Calculated properties

1. Pb₃WO₆ [Fm3̄m]: GGA-PBEsol (remark: doubtful: the gap is so narrow that the bands may be crossed or inverted) computed band gap 0.07 eV
2. NbWCoCu [Pmm2], fixed NbWIrCu cell: WC density of states within about 0.2 eV of the Fermi level 0.841 states/eV per atom, mean Fermi velocity 3.093 10⁵ m/s
3. Rh4NiAuZn6 [I4/mmm]: GGA-PBEsol volume 13.3 Å³/atom
4. Cd₃Zn [Fm3̄m]: rMGGAC density of states within about 0.2 eV of the Fermi level 0.340 states/eV per atom, mean Fermi velocity 15.01 10⁵ m/s